First-principles data

Q: What does r2SCAN meta-GGA give for Gd3AlO6 (Cmc21)?
A: The first moment of the normalized gadolinium partial phonon density of states is 141 cm^-1, the first moment of the normalized aluminum partial phonon density of states is 474 cm^-1 and the first moment of the normalized oxygen partial phonon density of states is 420 cm^-1.

Task: estimate the r2SCAN+rVV10 and r2SCAN result for P-phase copper(I) tetrathiomolybdate.
Answer: frequency of the most intense IR-active phonon 458 cm^-1, intensity of the strongest infrared line 489 km/mol, summed IR intensity ΣI_IR 596 km/mol and highest LO frequency of the IR-active modes 471 cm^-1

Task: estimate the HSE06 + SOC result for Sr₆Si₂NF (Fm3̄m).
Answer: intrinsic Seebeck coefficient at room temperature 20 μV K⁻¹, intrinsic Seebeck coefficient at 600 K 67 μV K⁻¹ and intrinsic Seebeck coefficient at 900 K 66 μV K⁻¹

Task: estimate the HSE06 + SOC result for 2H-AgInO2 (P63/mmc).
Answer: intrinsic Seebeck coefficient at 900 K -558 μV K⁻¹

Q: What does r2SCAN meta-GGA give for Hf2CN (R-3m)?
A: The maximum phonon frequency is 674 cm^-1, the arithmetic mean of the phonon frequencies is 343 cm^-1, the Debye temp. (from avg. phonon frequency) is 658 K, the widest phononic band gap is 211 cm^-1, the vibrational energy at 0 K is 63.8 meV per atom and the mass-specific isochoric heat capacity at 298 K is 0.201 J g⁻¹ K⁻¹.

Task: estimate the r2SCAN+rVV10 result for barium strontium sulfide (BaSr₂S₃) (Immm) (remark: without LO-TO splitting).
Answer: highest phonon wavenumber at q = 0 (without LO–TO splitting) 227 cm^-1

Q: What does r2SCAN meta-GGA give for YScO2(O2) (Cm) (at 300 K)?
A: The phononic part of the thermal conductivity is 12 W/mK, the isotope-pure lattice thermal conductivity (LTC) is 12 W/mK, the lattice thermal conductivity of a polycrystal with 100 nm grains is 8.2 W/mK, the phonon thermal diffusivity is 4.6 mm²/s, the volumetric specific heat at constant volume is 2.71 MJ/(m³ K) and the heat-capacity-weighted anharmonic linewidth (% of frequency) is 1.6.

Q: What does r2SCAN meta-GGA give for CsPbPO₄ (Pnma) (T = 300 K)?
A: The frequency at which the normalised accumulated lattice thermal conductivity for 100 nm crystallites reaches 50% is 34 cm^-1 and the frequency at which the normalised accumulated lattice thermal conductivity for 100 nm crystallites reaches 90% is 237 cm^-1.

Q: What does r2SCAN meta-GGA give for aluminium arsenate (P3₁21)?
A: The √⟨u²⟩ per Cartesian component for Al at 0 K is 0.047 Å, the √⟨u²⟩ per Cartesian component for As at 0 K is 0.038 Å and the √⟨u²⟩ per Cartesian component for O at 0 K is 0.064 Å.

Q: What does r2SCAN meta-GGA give for SrPtIn2 (Cmcm)?
A: The √⟨u²⟩ per Cartesian component for Sr at 298 K is 0.105 Å, the √⟨u²⟩ per Cartesian component for Pt at 298 K is 0.092 Å and the √⟨u²⟩ per Cartesian component for In at 298 K is 0.098 Å.

Q: What does r2SCAN meta-GGA give for praseodymium thorium sulfide (Pr₂ThS₅) (Pnma) (T = 600 K)?
A: The phononic part of the thermal conductivity is 1.3 W/mK, the isotope-pure lattice thermal conductivity (LTC) is 1.3 W/mK, the lattice thermal conductivity of a polycrystal with 100 nm grains is 1.1 W/mK, the phonon thermal diffusivity is 0.78 mm²/s, the volumetric specific heat at constant volume is 1.69 MJ/(m³ K) and the heat-capacity-weighted anharmonic linewidth (% of frequency) is 4.8.

Task: estimate the r2SCAN meta-GGA result for ordered Mg₀.₂₅Cd₀.₇₅O (Pmmm).
Answer: √⟨u²⟩ per Cartesian component for Mg at 0 K 0.058 Å, √⟨u²⟩ per Cartesian component for Cd at 0 K 0.036 Å and √⟨u²⟩ per Cartesian component for O at 0 K 0.061 Å